Formula	System	Theory	Remark	Result
gas-phase protolysis Hf(N(CH3)2)3Cp + HCOOH → Hf(N(CH3)2)3(HCOO) + CpH	-	ωB97M-V//ωB97X-D3(BJ)	this method missed its lab check on transition metals' reaction enthalpies	enthalpy change from reactants to products at 298 K -26.5 kJ mol⁻¹; reaction Gibbs energy Δ$_{r}$G at 100 °C and 1 bar -29.1 kJ mol⁻¹; reaction Gibbs energy Δ$_{r}$G at 200 °C and 1 bar -29.8 kJ mol⁻¹; reaction Gibbs energy Δ$_{r}$G at 300 °C and 1 bar -30.5 kJ mol⁻¹; reaction Gibbs energy Δ$_{r}$G at 400 °C and 1 bar -31.3 kJ mol⁻¹
gas-phase reaction Al(CH$_{3}$)$_{3}$ + CH$_{3}$CH$_{2}$OH → Al(CH$_{3}$CH$_{2}$O)(CH$_{3}$)$_{2}$ + CH$_{4}$	-	PW6B95-D3(BJ)//ωB97X-D3(BJ)	-	enthalpy change from reactants to products at 298 K -148.4 kJ mol⁻¹
the gas-phase protolysis MoH(O)2Cl + H2 → MoH2(O)2 + HCl	-	CCSD(T)//ωB97X-D3(BJ)	the same calculation in ωB97M-V missed its lab check on transition metals' reaction enthalpies	enthalpy change from reactants to products at 298 K 142.0 kJ mol⁻¹
the gas-phase silylation ZnCl2 + Si2Cl6 → Zn(SiCl3)Cl + SiCl4	-	PBE0-D3(BJ)//ωB97X-D3(BJ)	not checked against measurements	enthalpy change from reactants to products at 298 K 1.8 kJ mol⁻¹
insertion reaction Si(CH$_{3}$)$_{4}$ + SiF$_{2}$ → CH$_{3}$Si(CH$_{3}$)$_{2}$SiF$_{2}$CH$_{3}$ in the gas phase	-	ωB97M-V//ωB97X-D3(BJ)	-	enthalpy change from reactants to products at 298 K -117.5 kJ mol⁻¹; reaction Gibbs energy Δ$_{r}$G at 100 °C and 1 bar -64.4 kJ mol⁻¹; reaction Gibbs energy Δ$_{r}$G at 200 °C and 1 bar -49.3 kJ mol⁻¹; reaction Gibbs energy Δ$_{r}$G at 300 °C and 1 bar -34.2 kJ mol⁻¹; reaction Gibbs energy Δ$_{r}$G at 400 °C and 1 bar -19.2 kJ mol⁻¹
gas-phase reaction Pt(acac)2 + BCl$_{3}$ → Pt(acac)Cl + BCl$_{2}$OC(CH$_{3}$)(CHC(CH$_{3}$)(O))	acac: acetylacetonate	PBE0-D3(BJ)//ωB97X-D3(BJ)	not checked against measurements	enthalpy change from reactants to products at 298 K 18.6 kJ mol⁻¹
gas-phase ligand-exchange reaction NiCl$_{2}$ + SiH$_{2}$I$_{2}$ → NiClI + SiH$_{2}$ClI	-	ωB97M-V//ωB97X-D3(BJ)	not checked against measurements	enthalpy change from reactants to products at 298 K -31.0 kJ mol⁻¹; reaction Gibbs energy Δ$_{r}$G at 100 °C and 1 bar -35.1 kJ mol⁻¹; reaction Gibbs energy Δ$_{r}$G at 200 °C and 1 bar -36.2 kJ mol⁻¹; reaction Gibbs energy Δ$_{r}$G at 300 °C and 1 bar -37.3 kJ mol⁻¹; reaction Gibbs energy Δ$_{r}$G at 400 °C and 1 bar -38.4 kJ mol⁻¹
gas-phase ligand-exchange reaction CuCl + Ga(CH$_{3}$)$_{3}$ → Cu(CH$_{3}$) + Ga(CH$_{3}$)$_{2}$Cl	-	ωB97M-V//ωB97X-D3(BJ)	not checked against measurements	enthalpy change from reactants to products at 298 K -3.5 kJ mol⁻¹; reaction Gibbs energy Δ$_{r}$G at 100 °C and 1 bar -4.4 kJ mol⁻¹; reaction Gibbs energy Δ$_{r}$G at 200 °C and 1 bar -5.0 kJ mol⁻¹; reaction Gibbs energy Δ$_{r}$G at 300 °C and 1 bar -5.6 kJ mol⁻¹; reaction Gibbs energy Δ$_{r}$G at 400 °C and 1 bar -6.1 kJ mol⁻¹
the gas-phase silylation ZrF4 + Si2Cl6 → Zr(SiCl3)F3 + SiCl3F	-	PBE0-D3(BJ)//ωB97X-D3(BJ)	not checked against measurements; an atom bridges the metal and another atom in the product	enthalpy change from reactants to products at 298 K 80.3 kJ mol⁻¹
gas-phase reaction SiHCl$_{2}$NH$_{2}$ + NH$_{3}$ → SiCl$_{2}$(NH$_{2}$)$_{2}$ + H$_{2}$	-	r²SCAN-D4//ωB97X-D3(BJ)	-	enthalpy change from reactants to products at 298 K -72.3 kJ mol⁻¹
gas-phase ligand-exchange reaction RuH(O)F$_{3}$ + AlH$_{3}$ → RuH$_{2}$(O)F$_{2}$ + AlH$_{2}$F	-	r²SCAN-D4//ωB97X-D3(BJ)	not checked against measurements; a species has a lower, rearranged form	enthalpy change from reactants to products at 298 K -204.4 kJ mol⁻¹
gas-phase reaction PtF$_{6}$ + N$_{2}$H$_{4}$ → Pt(NH$_{2}$NH)F$_{5}$ + HF	-	CCSD(T)//ωB97X-D3(BJ)	the same calculation in ωB97M-V missed its lab check on transition metals' reaction enthalpies; a species has a lower, rearranged form; strong spin-orbit coupling is left out	enthalpy change from reactants to products at 298 K -345.3 kJ mol⁻¹
gas-phase ligand-exchange reaction RuHCl(CO)$_{3}$ + AlH$_{3}$ → RuH$_{2}$(CO)$_{3}$ + AlH$_{2}$Cl	-	CCSD(T)//ωB97X-D3(BJ)	not checked against measurements	enthalpy change from reactants to products at 298 K -68.3 kJ mol⁻¹
the gas-phase abstraction Mo((CH3)3CN)2Cl2 + H → Mo(CH3C(CH2)(CH3)N)((CH3)3CN)Cl2 + H2	-	r²SCAN-D4//ωB97X-D3(BJ)	the same calculation in ωB97M-V missed its lab check on transition metals' reaction enthalpies; a species has a lower, rearranged form	enthalpy change from reactants to products at 298 K -21.3 kJ mol⁻¹
gas-phase Rh(acac)(cod) + H$_{2}$O$_{2}$ → Rh(OOH)(cod) + Hacac	Hacac: acetylacetone (enol), acac: acetylacetonate, cod: 1,5-cyclooctadiene	ωB97M-V//ωB97X-D3(BJ)	this method missed its lab check on transition metals' reaction enthalpies	enthalpy change from reactants to products at 298 K 99.1 kJ mol⁻¹; reaction Gibbs energy Δ$_{r}$G at 100 °C and 1 bar 88.2 kJ mol⁻¹; reaction Gibbs energy Δ$_{r}$G at 200 °C and 1 bar 84.9 kJ mol⁻¹; reaction Gibbs energy Δ$_{r}$G at 300 °C and 1 bar 81.7 kJ mol⁻¹; reaction Gibbs energy Δ$_{r}$G at 400 °C and 1 bar 78.5 kJ mol⁻¹
the gas-phase abstraction Ru(CH2CHCHCH2)(PhEt) + NH2 → Ru(cyclo[C(CHCH3)CHCHCHCHCH])(CH2CHCHCH2) + NH3	PhEt: ethylbenzene	PBE0-D3(BJ)//ωB97X-D3(BJ)	the same calculation in ωB97M-V missed its lab check on transition metals' reaction enthalpies	enthalpy change from reactants to products at 298 K -77.0 kJ mol⁻¹
gas-phase reaction Ta(CH$_{3}$)$_{3}$(OH)Cl + H$_{2}$O → Ta(CH$_{3}$)$_{3}$(OH)$_{2}$ + HCl	-	PW6B95-D3(BJ)//ωB97X-D3(BJ)	the same calculation in ωB97M-V missed its lab check on transition metals' reaction enthalpies	enthalpy change from reactants to products at 298 K 20.5 kJ mol⁻¹
gas-phase Rh(C$_{2}$H$_{4}$)$_{2}$(acac) + GeH$_{4}$ oxidative addition yielding RhH(C$_{2}$H$_{4}$)$_{2}$(GeH$_{3}$)(acac)	acac: acetylacetonate	PBE0-D3(BJ)//ωB97X-D3(BJ)	the same calculation in ωB97M-V missed its lab check on transition metals' reaction enthalpies; a species has a lower, rearranged form	enthalpy change from reactants to products at 298 K 1.9 kJ mol⁻¹
gas-phase addition WOF4 + SiCl(CH3)3 → W(Si(CH3)3(O))ClF4	-	PBE0-D3(BJ)//ωB97X-D3(BJ)	not checked against measurements	enthalpy change from reactants to products at 298 K -48.0 kJ mol⁻¹
gas-phase ligand-exchange reaction WOF$_{4}$ + AlI$_{3}$ → WOF$_{3}$I + AlFI$_{2}$	-	PW6B95-D3(BJ)//ωB97X-D3(BJ)	not checked against measurements	enthalpy change from reactants to products at 298 K 2.7 kJ mol⁻¹
the gas-phase oxidative addition Ir(acac)(CO)2 + NH3 → IrH(acac)(NH2)(CO)2	acac: acetylacetonate	r²SCAN-D4//ωB97X-D3(BJ)	the same calculation in ωB97M-V missed its lab check on transition metals' reaction enthalpies	enthalpy change from reactants to products at 298 K 44.6 kJ mol⁻¹
the gas-phase addition WOF4 + H2S → W(OH)(SH)F4	-	PBE0-D3(BJ)//ωB97X-D3(BJ)	not checked against measurements	enthalpy change from reactants to products at 298 K 21.6 kJ mol⁻¹
gas-phase ligand-exchange reaction MoO$_{2}$I$_{2}$ + BCl$_{3}$ → MoO$_{2}$ClI + BCl$_{2}$I	-	PBE0-D3(BJ)//ωB97X-D3(BJ)	not checked against measurements	enthalpy change from reactants to products at 298 K 29.5 kJ mol⁻¹
gas-phase abstraction WH2Cp2 + O → WHCp2 + OH	-	ωB97M-V//ωB97X-D3(BJ)	this method missed its lab check on transition metals' reaction enthalpies; strong spin-orbit coupling is left out	enthalpy change from reactants to products at 298 K -127.0 kJ mol⁻¹; reaction Gibbs energy Δ$_{r}$G at 100 °C and 1 bar -139.1 kJ mol⁻¹; reaction Gibbs energy Δ$_{r}$G at 200 °C and 1 bar -142.1 kJ mol⁻¹; reaction Gibbs energy Δ$_{r}$G at 300 °C and 1 bar -145.1 kJ mol⁻¹; reaction Gibbs energy Δ$_{r}$G at 400 °C and 1 bar -148.1 kJ mol⁻¹
CoCl$_{2}$ + HI → CoHCl$_{2}$I (gas phase, oxidative addition)	-	PW6B95-D3(BJ)//ωB97X-D3(BJ)	the same calculation in ωB97M-V missed its lab check on transition metals' reaction enthalpies; spin-contaminated; a species has a lower, rearranged form	enthalpy change from reactants to products at 298 K 134.7 kJ mol⁻¹
the gas-phase ligand exchange Zr(CH3)2Cl2 + Al(CH3)3 → Zr(CH3)3Cl + Al(CH3)2Cl	-	CCSD(T)//ωB97X-D3(BJ)	not checked against measurements	enthalpy change from reactants to products at 298 K 37.8 kJ mol⁻¹
insertion reaction SiH$_{2}$I$_{2}$ + SiF$_{2}$ → SiHF$_{2}$SiHI$_{2}$ in the gas phase	-	ωB97M-V//ωB97X-D3(BJ)	-	enthalpy change from reactants to products at 298 K -108.3 kJ mol⁻¹; reaction Gibbs energy Δ$_{r}$G at 100 °C and 1 bar -46.9 kJ mol⁻¹; reaction Gibbs energy Δ$_{r}$G at 200 °C and 1 bar -29.5 kJ mol⁻¹; reaction Gibbs energy Δ$_{r}$G at 300 °C and 1 bar -12.2 kJ mol⁻¹; reaction Gibbs energy Δ$_{r}$G at 400 °C and 1 bar 5.1 kJ mol⁻¹
Br + Si(CH$_{3}$)$_{4}$ → HBr + Si(CH$_{2}$)(CH$_{3}$)$_{3}$ (abstraction, gas phase)	-	r²SCAN-D4//ωB97X-D3(BJ)	-	enthalpy change from reactants to products at 298 K 40.7 kJ mol⁻¹
WBr₅ + N₂H₄ → W(NH₂NH)Br₄ + HBr (gas-phase protonolysis)	-	PW6B95-D3(BJ)//ωB97X-D3(BJ)	the same calculation in ωB97M-V missed its lab check on transition metals' reaction enthalpies; strong spin-orbit coupling is left out	enthalpy change from reactants to products at 298 K -42.5 kJ mol⁻¹
gas-phase reaction Hf(MeCp)2(CH3)2 + Si(NH2)4 → Hf(MeCp)(CH3)2(NH2) + Si(NH2)3(cyclo[C(CH3)CHCHCHCH])	second reactant: a molecular model of an amino group; surface modeled: silicon nitride	ωB97M-V//ωB97X-D3(BJ)	not checked against measurements	enthalpy change from reactants to products at 298 K 155.1 kJ mol⁻¹; reaction Gibbs energy Δ$_{r}$G at 100 °C and 1 bar 129.2 kJ mol⁻¹; reaction Gibbs energy Δ$_{r}$G at 200 °C and 1 bar 122.9 kJ mol⁻¹; reaction Gibbs energy Δ$_{r}$G at 300 °C and 1 bar 116.5 kJ mol⁻¹; reaction Gibbs energy Δ$_{r}$G at 400 °C and 1 bar 110.1 kJ mol⁻¹
O + Ta(CH$_{3}$O)$_{5}$ → OH + Ta(CH$_{3}$O)$_{4}$(HCHO) (abstraction, gas phase)	-	ωB97M-V//ωB97X-D3(BJ)	this method missed its lab check on transition metals' reaction enthalpies	enthalpy change from reactants to products at 298 K -39.0 kJ mol⁻¹; reaction Gibbs energy Δ$_{r}$G at 100 °C and 1 bar -50.3 kJ mol⁻¹; reaction Gibbs energy Δ$_{r}$G at 200 °C and 1 bar -53.6 kJ mol⁻¹; reaction Gibbs energy Δ$_{r}$G at 300 °C and 1 bar -57.0 kJ mol⁻¹; reaction Gibbs energy Δ$_{r}$G at 400 °C and 1 bar -60.5 kJ mol⁻¹
RuH$_{2}$(PF$_{3}$)$_{3}$ + HI → RuH$_{3}$I(PF$_{3}$)$_{3}$ (gas phase, oxidative addition)	-	r²SCAN-D4//ωB97X-D3(BJ)	the same calculation in ωB97M-V missed its lab check on transition metals' reaction enthalpies; a species has a lower, rearranged form	enthalpy change from reactants to products at 298 K -101.7 kJ mol⁻¹